{"formula": "gaseous CoF2", "case": "name: cobalt difluoride", "xc": "ωB97M-V//ωB97X-D3(BJ)", "Co(3d) character of the hole left by vertical ionisation [%]": 91, "F(2p) character of the hole left by vertical ionisation [%]": 9, "RMS radius of the vertically ionized orbital [Å]": 0.8}
{"formula": "gaseous Co(EtCp)2", "case": "name: bis(ethylcyclopentadienyl)cobalt", "xc": "ωB97M-V//ωB97X-D3(BJ)", "Co(3d) character of the hole left by vertical ionisation [%]": 54, "C(2p) character of the hole left by vertical ionisation [%]": 45, "RMS radius of the vertically ionized orbital [Å]": 1.7}
{"formula": "gaseous Co(SiH3)(CO)4", "case": "name: tetracarbonyl(silyl)cobalt", "xc": "ωB97M-V//ωB97X-D3(BJ)", "Co(3d) character of the hole left by vertical ionisation [%]": 65, "C(2p) character of the hole left by vertical ionisation [%]": 14, "O(2p) character of the hole left by vertical ionisation [%]": 11, "C(2s) character of the hole left by vertical ionisation [%]": 5, "RMS radius of the vertically ionized orbital [Å]": 1.4}
{"formula": "gaseous Co(CO)(NO)(SMe2)", "case": "name: carbonyl(dimethyl sulfide)(nitrosyl)cobalt", "xc": "ωB97M-V//ωB97X-D3(BJ)", "remark": "spin-contaminated", "Co(3d) character of the hole left by vertical ionisation [%]": 91, "Co(4s) character of the hole left by vertical ionisation [%]": 6, "RMS radius of the vertically ionized orbital [Å]": 0.9}
{"formula": "gaseous Co(CO)4", "case": "name: tetracarbonylcobalt", "xc": "ωB97M-V//ωB97X-D3(BJ)", "Co(3d) character of the hole left by vertical ionisation [%]": 64, "C(2p) character of the hole left by vertical ionisation [%]": 18, "O(2p) character of the hole left by vertical ionisation [%]": 12, "RMS radius of the vertically ionized orbital [Å]": 1.4}
{"formula": "gaseous CoCp(N2)", "case": "name: (cyclopentadienyl)(dinitrogen)cobalt", "xc": "ωB97M-V//ωB97X-D3(BJ)", "Co(3d) character of the hole left by vertical ionisation [%]": 94, "C(2p) character of the hole left by vertical ionisation [%]": 4, "RMS radius of the vertically ionized orbital [Å]": 0.9}
{"formula": "gaseous CoCl(CO)2", "case": "name: dicarbonylchlorocobalt", "xc": "ωB97M-V//ωB97X-D3(BJ)", "Co(3d) character of the hole left by vertical ionisation [%]": 76, "Cl(3p) character of the hole left by vertical ionisation [%]": 13, "C(2p) character of the hole left by vertical ionisation [%]": 6, "O(2p) character of the hole left by vertical ionisation [%]": 4, "RMS radius of the vertically ionized orbital [Å]": 1.3}
{"formula": "gaseous CoEt(CO)3", "case": "name: tricarbonyl(ethyl)cobalt", "xc": "ωB97M-V//ωB97X-D3(BJ)", "Co(3d) character of the hole left by vertical ionisation [%]": 75, "C(2p) character of the hole left by vertical ionisation [%]": 10, "O(2p) character of the hole left by vertical ionisation [%]": 6, "C(2s) character of the hole left by vertical ionisation [%]": 5, "RMS radius of the vertically ionized orbital [Å]": 1.3}
{"formula": "gaseous CoCl(CO)3", "case": "name: tricarbonylchlorocobalt", "xc": "ωB97M-V//ωB97X-D3(BJ)", "remark": "a ground state's spin is unsure", "Co(3d) character of the hole left by vertical ionisation [%]": 64, "C(2p) character of the hole left by vertical ionisation [%]": 12, "Cl(3p) character of the hole left by vertical ionisation [%]": 10, "O(2p) character of the hole left by vertical ionisation [%]": 9, "RMS radius of the vertically ionized orbital [Å]": 1.5}
{"formula": "gaseous CoCp2", "case": "name: bis(cyclopentadienyl)cobalt", "xc": "ωB97M-V//ωB97X-D3(BJ)", "remark": "a ground state's spin is unsure", "Co(3d) character of the hole left by vertical ionisation [%]": 54, "C(2p) character of the hole left by vertical ionisation [%]": 46, "RMS radius of the vertically ionized orbital [Å]": 1.8}
{"formula": "gaseous CoCp(CO)2", "case": "name: dicarbonyl(cyclopentadienyl)cobalt", "xc": "ωB97M-V//ωB97X-D3(BJ)", "Co(3d) character of the hole left by vertical ionisation [%]": 59, "C(2p) character of the hole left by vertical ionisation [%]": 28, "O(2p) character of the hole left by vertical ionisation [%]": 10, "RMS radius of the vertically ionized orbital [Å]": 1.5}
{"formula": "gaseous Co(allyl)(CO)3", "case": "name: (allyl)tricarbonylcobalt", "xc": "ωB97M-V//ωB97X-D3(BJ)", "Co(3d) character of the hole left by vertical ionisation [%]": 66, "C(2p) character of the hole left by vertical ionisation [%]": 18, "C(2s) character of the hole left by vertical ionisation [%]": 6, "O(2p) character of the hole left by vertical ionisation [%]": 5, "RMS radius of the vertically ionized orbital [Å]": 1.4}
{"formula": "gaseous CoF(CO)3", "case": "name: tricarbonylfluorocobalt", "xc": "ωB97M-V//ωB97X-D3(BJ)", "remark": "a ground state's spin is unsure", "Co(3d) character of the hole left by vertical ionisation [%]": 63, "C(2p) character of the hole left by vertical ionisation [%]": 13, "O(2p) character of the hole left by vertical ionisation [%]": 10, "F(2p) character of the hole left by vertical ionisation [%]": 9, "RMS radius of the vertically ionized orbital [Å]": 1.4}